DFT results

* gas-phase silylation Ir(acac)(CO)2 + Si2H6 → Ir(SiH3)(CO)2 + SiH3OC(CH3)(CHC(CH3)(O)), acac: acetylacetonate: PBE0-D3(BJ)//ωB97X-D3(BJ) (remark: not checked against measurements) enthalpy of reaction at 298 K 97.2 kJ mol⁻¹
* interstitial Cl in amorphous InGaZnO$_4$ (cooling rate of 3 × 10¹² K/s), charge -1, as a chloride ion, with Cl bonded to Zn at 2.41 Å, In at 2.58 Å: r2SCAN meta-GGA (remark: a learned potential made the glass) highest defect-mode frequency in the harmonic, fixed-host approximation 244 1/cm, atoms-in-molecules (AIM) charge on that chlorine atom -0.64 e
* SiF$_2$ adsorbed at the bare (0001) face of α-Al$_2$O$_3$, coverage 0.73 per nm², reacted: split into Si (on O) and 2 × F (on Al), 2 Si-F bonds opened: rev-vdW-DF2//r2SCAN+rVV10 (remark: not checked against measurements; other products may be lower) energy change on reactive adsorption of the gas-phase molecule (negative if exothermic) -3.47 eV
* β-carborundum, silver on the silicon site, uncharged, 3 unpaired e⁻: r2SCAN + T-matrix (remark: not checked against measurements; leaves out scattering by the defect's spin or reorientation) phonon-scattering resonance frequency f$_{res}$ 3.8 THz
* surface reaction SiF(ads) + H(ads) → HF(ads) + Si(ads) on Ni-terminated δ-Ni$_2$Si(100) (lattice parameters b < a < c): harmonic transition-state theory on RPBE//rev-vdW-DF2 log10 of the forward rate constant in site⁻¹ s⁻¹ at 200 °C and unit coverages -8.4, log10 of the forward rate constant in site⁻¹ s⁻¹ at 300 °C and unit coverages -4.7, log10 of the forward rate constant in site⁻¹ s⁻¹ at 400 °C and unit coverages -2.1
* otherwise hydrogen-terminated Si(001) 2x1 surface with non-rebonded SB-type steps, reaction SnH4(g) → SnH3* + H* (dissociative adsorption) at two neighbouring atoms of a step's edge (bare Si and bare Si), 4.73 nm² surface cell: rev-vdW-DF2//r2SCAN+rVV10 (remark: not checked against measurements) pre-reaction adsorption energy, negative when bound -0.24 eV, reaction energy ΔE, separated reactants → product -2.58 eV
* beta-gallia, nitrogen interstitial defect, charge +1, spin 1, about Cs symmetry, nucleus: Ga with 5 O at 1.91 to 2.09 Å and 1 N at 2.04 Å, 2.04 Å from the atom with the most spin, mean of 2 alike: PBEsol on HSE06 geometries (remark: the sign means little, as η is near 1) ⁶⁹Ga quadrupolar coupling constant C$_Q$ 9.61 MHz
* gaseous NiI(NH2), name: amidoiodonickel: ωB97X-D3(BJ) Hirshfeld charge on Ni 0.35 e, Hirshfeld charge on I -0.27 e, amido ligand charge (Hirshfeld) -0.09 e, Hirshfeld N$_α$ − N$_β$ for the Ni atom 1.60, Hirshfeld N$_α$ − N$_β$ for the I atom 0.06, Hirshfeld spin population of the amido group 0.34
* AlMe2Cl adsorbed on a free monolayer of MoSe2, undissociated, 0.66 molecules/nm²: r2SCAN+rVV10 (remark: not checked against measurements; counts from the monomer, though the vapour can be largely dimers) adsorption energy (negative if bound) -0.58 eV
* dried amorphous SiO$_2$ surface with strained, exposed Si and a free OH density of 1.4 nm⁻², C atom (bonded to H, O and 2 C) of intact adsorbed AlMe2(OiPr), adsorbed at an areal density of 0.69/nm²: r2SCAN ΔSCF on r2SCAN+rVV10 geometries (remark: its lab check passed, but had no case like this; one small patch, and a learned potential made the glass; the surface is metastable, as it has a lower form; at best metastable, as a reacted form is lower) C 1s BE (vs. E$_{vac}$ of the adsorbate-free surface, one-point calibration to experiment) 292.77 eV
* amorphous mixed oxide of indium, gallium and zinc in the atomic proportions 2:2:1, O atom (bonded to 2 In, 1 Ga and 1 Zn; 3.28 Å from the defect) at interstitial H (charge -1; as a hydroxyl; nearest metals Ga at 2.3 Å, In at 2.5 Å, In at 2.7 Å, In at 2.9 Å and Zn at 3.2 Å): r2SCAN meta-GGA (remark: not checked against measurements; a learned potential made the glass; metals trap two of the electrons, and in HSE06 such forms are almost never as stable as charge +1; without the cell's charged background, about 0.2 eV higher per unit of positive charge; with the core hole its sign may differ) O 1s XPS binding energy shift (initial-state approximation) referenced to the mean of all O sites in the defect-free film 0.06 eV, defect-induced initial-state shift in the O 1s binding energy of the same atom -0.29 eV
* substitutional N at the Ti site 4.2 Å below the Al-terminated γ-TiAl(110) surface, nitrogen sits off-site in the relaxed structure, indices in the four-atom cell basis: RPBE on rescaled rev-vdW-DF2 geometries (remark: the same calculation in rev-vdW-DF2 missed its lab check on pure metals) substitutional impurity formation energy (μ_N set by gaseous NH$_3$ minus 3/2 H$_2$, μ_Ti by bulk solid Ti) 0.89 eV
* adsorption layer of SiF on the (210) facet of HfSi (silicon termination, cell edges b < c < a), surface cell area 1.07 nm²: rev-vdW-DF2 (remark: not checked against measurements) integral formation energy per adsorbate at 15.0 nm⁻² coverage, vs. HF(g), SiH$_4$(g) and H$_2$(g) -1.00 eV
* (001)Ge/HfO$_2$ structure, mean line of the regular Hf atoms inside the amorphous HfO2 in a stack: HSE06 ΔSCF (remark: one small model of the interface) difference of the Hf 4f binding energy from that of gaseous HfF4 (the solid's counted from the valence band maximum of Ge, and the gas's from the vacuum level) -9.73 eV
* individual Sn atom on free-standing graphene with a pore-6 defect (six atoms of one ring removed) and 6 N substitutionals on the rim sites, where the adatom comes to rest: r2SCAN+rVV10 q$_{Bader}$(Sn) 1.16 e, Hirshfeld spin moment of Sn 0.00 μ_B, net spin magnetization 0 μ_B, shortest Sn–N interatomic distance 2.30 Å
* Ni (nickel) in Fm$\bar{3}$m, No. 225, substitutional aluminum: DFT (PBEsol) (remark: the same calculation in RPBE missed its lab check) isotropic elastic dipole (positive for lattice expansion) 2.7 eV
* SiCl$_4$* on rutile TiO$_2$(110) chlorinated with 2.6 on-top and 2.6 bridging Cl per nm², undissociated, 0.87 molecules/nm²: r2SCAN+rVV10 net atoms-in-molecules (Bader) charge on the adsorbate 0.02 e, change in vacuum level on adsorption -0.27 eV
* vacancy-compensated Na-doped wurtzite ZnO (Na on 4.17% of cation sites, vacancies on 2.08% of O sites), cell and ions relaxed to zero stress, single Zn$_{46}$Na$_2$O$_{47}$ SQS cell: DFT-LDA (remark: not checked against measurements) stiffened longitudinal acoustic velocity along c 6.29 km s⁻¹
* porous organosilica glass (SiCOH) with Me/Si = 2/3 (simulation cell: Si$_{27}$C$_{18}$O$_{45}$H$_{54}$), one Cl2 molecule, at the saddle point of the hop through one cell's limiting aperture, centered 2.71 Å from the closest atom of the undeformed glass, nearest contact Cl–H 2.78 Å: r2SCAN+rVV10 (remark: the glass is a bond-switching model; for the intact gas, which may also react with the glass; what the saddle joins is unconfirmed; the barrier is only a lower bound for its path) net molecular charge (Bader) -0.01 e, length of the intramolecular bond (r$_{intra}$) 1.983 Å, maximum host-atom displacement 0.45 Å, energy cost of deforming the glass 0.11 eV
* the gas-phase dissociative ionization e⁻ + SbH2(NEtMe) → SbH2⁺ + NEtMe + 2 e⁻: r2SCAN-D4//ωB97X-D3(BJ) (remark: not checked against measurements) minimum energy thermochemically required for the reaction at 0 K 10.64 eV
* cyclo[CCHCH(O)CHCH]_ad + O_ad → cyclo[CCCH(O)CHCH]_ad + OH_ad on the (211) surface of Ir: rev-vdW-DF2 TS C···H distance (bond cleavage) 1.47 Å, length of the forming H-O bond in the transition state 1.26 Å, TS imaginary mode frequency with a frozen slab (absolute value) 1696 1/cm, net adsorbate charge at the transition state from Bader analysis -1.39 e, zero-point vibrational energy correction to the forward reaction barrier -0.16 eV
* gaseous Hf(N(CH3)2)F3: ωB97X-D3(BJ) dipole moment 2.83 D
* isolated Al adatom on C15-type Al$_2$Sc(111) with Al termination, without reconstruction, thermodynamically most stable termination: RPBE + transition-state theory with r2SCAN vibrations (remark: the same calculation in r2SCAN missed its lab check on pure metals' adatoms) log10 of the defect diffusion coefficient in cm²/s at 300 °C -8.3, log₁₀ δD (surface mass transport, cm³/s, 100 °C, stoichiometric) -29.5, log₁₀ δD (surface mass transport, cm³/s, 300 °C, stoichiometric) -22.4, log₁₀ δD (surface mass transport, cm³/s, 400 °C, stoichiometric) -20.5
* β-ZrF$_4$($\bar{1}$11) slab, reaction Zr* + 4 F* + 4 Al(CH3)3(g) → Zr vacancy + Zr(CH3)4(g) + 4 AlF(CH3)2(g) at a top Zr atom (originally bonded to 6 F), 1.80 nm² surface cell: HSE06-D3(BJ)//r2SCAN+rVV10 (remark: r2SCAN+rVV10 missed its lab check on which materials etch) overall energy of reaction per atom etched 3.78 eV